DFT results

DFT-LDA run on Sb4S3Se2Te (P3m1) finished: average volume per atom = 25.5 Å^3/atom
DFT (PBEsol) run on FeMn3Pt2 (P4/mmm, tetragonal), at the lattice parameters of Mn3FeNi2 finished: theoretical energy band gap = 0.00 eV
PET-OMat-S (machine-learned potential) run on Ag3CoSc4 (P4/mmm, tetragonal) (remark: without LO-TO splitting) finished: highest phonon wavenumber at q = 0 (without LO–TO splitting) = 257 1/cm
WC run on infinite-layer CuO2Sr finished: electronic DOS in a window of about ±0.2 eV centered on the Fermi energy = 0.180 states/eV per atom, average Fermi velocity = 6.696 10⁵ m/s